First-principles data

Crystal & Symmetry & Case & Functional & Remark & Result \\
\hline
ScAl5N6 & P3m1 & +1.5% biaxial strain in the (0001) plane & LAK & - & calculated E$_{g}$ (direct) 3.642 eV \\
MgZn2F6 & P-31m & at 8 GPa & DD-RSH-CAM & - & calculated E$_{g}$ (direct) 12.47 eV \\
La2Pd2O5 & P42/m & +1.5% shear strain between [001] and [110] & r2SCAN meta-GGA & without LO-TO splitting & highest Γ-point phonon frequency 564 cm⁻¹ \\
tetragonal HNa$_{2}$P & I4mm, tetragonal & - & r2SCAN meta-GGA & - & volume 20.0 Å³ per atom \\